Simulation summary

hydroxylated α-Al2O3(0001), with 15.3 bridging OH per nm², band of the O-H stretch of hydrogen-bonded OH bonded to two Al and Hf (2 modes per cell) at the reacting site after the step O-H* + Hf(MeCp)2Me(OMe) → O-Hf(MeCp)2(OMe)* + CH4, 1.4 nm² cell | rev-vdW-DF2 (remark: not checked against measurements; the product may have lower forms) | infrared intensity (per cell, field normal to the surface) 0.7 km/mol
β-Si3N4(0001) with 6.0 NH2 and 6.0 NH per nm², band of the antisymmetric N-H stretch of hydrogen-bonded NH2 bonded to Si (one mode per cell) at the reacting site before the step N-MoCl4* + NH3 → N-MoCl3(NH2)* + HCl (earlier: MoCl5 binds at N-H and loses Cl as HCl; one surface proton had also moved), 1.5 nm² cell | rev-vdW-DF2 (remark: not checked against measurements) | infrared intensity (per cell, field normal to the surface) 15 km/mol
otherwise H-covered Si(001)-2×1, band of the twist of BH2 bonded to Ge and Si (one mode per cell) at the reacting site after the step BH3(g) → BH2* + H* (at the two atoms of one dimer (bare Si and bare Ge)), 2.4 nm² cell | GGA-PBEsol (remark: not checked against measurements; the product may have lower forms; rough, from few k-points) | infrared intensity (per cell, summed over both in-plane directions) 2.6 km/mol
α-cristobalite SiO$_2$(101) slab bearing 4.9 single silanols (≡Si-OH) per square nanometer of surface, band of the twist of CH2 bonded to two C (one mode per cell) at the reacting site after the step O-H* + Si(nPr)Cl3 → O-Si(nPr)Cl2* + HCl, 1.6 nm² surface cell | GGA-PBEsol (remark: not checked against measurements; the product may have lower forms) | infrared intensity (per cell, field normal to the surface) 0.0 km/mol
($\bar{1}$11) facet of monoclinic HfO$_2$ hydroxylated to 2.3 terminal and 2.3 bridging OH sites per nm², band of the antisymmetric Hf-O stretch of O bonded to three Hf (mixed with the skeletal bend at Hf bonded to Cl and six O; one mode per cell) at the reacting site before the step O-HfCl3* + H2O → O-HfCl2(OH)* + HCl (earlier: HfCl4 binds at O-H and loses Cl as HCl), 1.3 nm² surface cell | GGA-PBEsol (remark: not checked against measurements; rough, from few k-points) | infrared intensity (per cell, summed over both in-plane directions) 350 km/mol